r2SCAN meta-GGA predicts that LiCu2F6 (C2) has a density of 4.55 g/cm³ and a cohesive energy of 3.70 eV/atom.
r2SCAN+rVV10 gives Hg₃O₂ (P2₁/c, #14) a density of 11.48 g/cm³ and a cohesive energy of 1.92 eV/atom.
r2SCAN meta-GGA gives Li₂CoCl₄ (Cmmm, #65) a density of 2.68 g/cm³, an energy above competing phases of 3 meV/atom and a cohesive energy of 3.49 eV/atom.
r2SCAN meta-GGA gives KHfIO₆ (P4/nmm, #129) a density of 6.02 g/cm³, an energy above competing phases of 80 meV/atom and a cohesive energy of 4.58 eV/atom.
r2SCAN+rVV10 predicts that γ-manganese(II) selenide has a density of 4.51 g/cm³ and a cohesive energy of 3.98 eV/atom. When MnSe (Fm-3m) is measured, the cohesive energy is 680 kJ/mol (heats of formation). When MnSe (cubic, Fm-3m) is measured, the density is 5.45 g/cm³ (298 K).
r2SCAN+rVV10 gives HoLuS3 (R3) a density of 5.79 g/cm³ and an energy above competing phases of 30 meV/atom.
r2SCAN+U gives FeO(SO₄) (P4/n, #85) a density of 3.73 g/cm³ and a states at Fermi level of 0.41 per eV per atom.
r2SCAN meta-GGA predicts that CaPa₂As₄ (I4̄2d, #122) has a density of 8.26 g/cm³, an energy above competing phases of 38 meV/atom and a cohesive energy of 4.98 eV/atom.
r2SCAN meta-GGA gives Sr2CaMoO6 (P21/c) a density of 4.90 g/cm³, an energy above competing phases of -31 meV/atom and a cohesive energy of 5.77 eV/atom.
GGA-PBE gives orthorhombic lanthanum titanium trioxide (Pnma, #62) a density of 6.24 g/cm³ and a cohesive energy of 6.98 eV/atom.
r2SCAN meta-GGA predicts that Zr₂FeNi₃ (R3̄m, #166) has a density of 8.08 g/cm³, an energy above competing phases of 82 meV/atom, a cohesive energy of 5.30 eV/atom and a states at Fermi level of 0.94 per eV per atom.
r2SCAN+rVV10 gives Tl₂HgBr₄ (Pbam, #55) a density of 6.70 g/cm³, an energy above competing phases of 32 meV/atom and a cohesive energy of 2.39 eV/atom.
r2SCAN meta-GGA gives Li₇Ag₂Bi₃ (Imm2, #44) a density of 6.40 g/cm³, an energy above competing phases of 23 meV/atom and a cohesive energy of 2.44 eV/atom.
r2SCAN+rVV10 predicts that K₂LiWCl₆ (Fm3̄m, #225) has a density of 3.34 g/cm³, an energy above competing phases of 55 meV/atom and a cohesive energy of 3.71 eV/atom.
r2SCAN+D4 predicts that trigonal antimony triiodide has a density of 4.93 g/cm³. As measured, it has a density of 4.85 g/cm³ (299 K).
r2SCAN meta-GGA gives NaBeP (P4/nmm, #129) a density of 2.22 g/cm³, an energy above competing phases of 25 meV/atom and a cohesive energy of 3.32 eV/atom.